Simulation summary

| Compound | Symmetry | Theory | Remark | Result |
|---|---|---|---|---|
| NbS | Pm-3m | DFT-LDA | without LO-TO splitting | highest optical phonon frequency at Γ 410 1/cm |
| Na3Ca3P2Sb | P-62m | GGA-PBEsol | - | E_form -0.8 eV/atom |
| CeNiO3 | R-3c | MS0 | - | magnetic moment per atom 0.1 μB/atom |
| BaAg2HfS4 | I222 | PET-OMat-S+D3(BJ) (machine-learned potential) | - | bulk modulus B_0 41 GPa |
| BaAu2Al3 | P6/mmm | GGA-PBEsol | - | atomic volume 21 Å3/atom |
| SrCa2Cu | P4mm | GGA-PBEsol | - | lowest ω_opt(Γ) (< 0 if imaginary) 70.16 1/cm; phonon-induced electrical resistivity parallel to the basal plane at room temperature 21.81 μΩ cm; e-ph resistivity at room temperature (I ∥ c) 19.25 μΩ cm; EPC constant λ 0.230; electronic mean free path ℓ at room temperature 10.89 nm |
| Ga3AlN2As2 | P3m1 | optB88-vdW | - | atomic volume 17 Å3/atom |
| In6NbSbTe4 | C2/m | AM05 | - | D(E) averaged from about 0.4 eV below to about 0.4 eV above E_F 0.502 states/eV per atom |